Calculated properties

Pb$_{2}$SnSTe$_{2}$ (No. 156), under biaxial strain of +0.8% in the (0001) plane by DFT-PBEsol → mean atomic volume 30 Å^3/atom